Crystal, Space group, Case, Method, Remark, Result
Ta2Si, Pnma, "(100) surface, 16.8 Å film", LDA, doubtful: it includes the strain energy of another functional's geometry, surface energy γ 3.50 J m⁻²
KYIn₂Br₆, R3, -, LDA, -, theoretical largest Eg near the Fermi energy 2.942 eV; theoretical E_gap (HOMO-LUMO) 2.942 eV